{"formula": "Sc6MgZnN2", "sg": "R32", "xc": "PET-OMat-S (machine-learned potential)", "remark": "doubtful", "lowest Γ-point phonon frequency excluding acoustic modes (imaginary reported as negative) [cm^-1]": 20.49}
{"formula": "CH2N4", "sg": "P1, triclinic", "xc": "HSE12s", "calculated VBM–CBM gap [eV]": 6.53}